Compound, System, Functional, Remark, Result
the gas-phase reaction HfCp(NMe2)3 → Hf(NMe2)3 + Cp, -, ωB97M(2)//PBE0-D3(BJ), not checked against measurements, bond dissociation energy at 298 K (as an enthalpy) 439.6 kJ/mol
amorphous SiO2 with 4.1 OH/nm², "reaction nPrCOOH → C4H7O2* + H* (by O-H scission, opening one of the surface's Si-O bonds; nPrCOOH = butanoic acid), cell footprint 1.45 nm²", optB88-vdW//r2SCAN+rVV10, r2SCAN+rVV10 missed its lab check on barriers; one patch of a glass that a learned potential made; the slab has a lower form, activation energy Ea referenced to the adsorbed state 1.33 eV; ΔE‡ relative to the separated reactants -0.16 eV
reaction Ru(CO)(N2)⁺(g) → Ru(N2)(g) + CO⁺(g), -, ωB97M-V//ωB97X-D3(BJ), not checked against measurements, ΔE of dissociation at 0 K 9.04 eV
W substituting for Rh at the Σ5 (310)[001] symmetric tilt grain boundary in CsCl-type RhAl, "most stable site, one solute atom per 0.84 nm²", DFT (r2SCAN), -, distance between the tungsten solute and its closest aluminum neighbor 2.68 Å; distance between the tungsten solute and its closest rhodium neighbor 2.89 Å; m_Hirshfeld of the W solute 0.00 Bohr magnetons; Voronoi volume of the W solute 15.8 Å³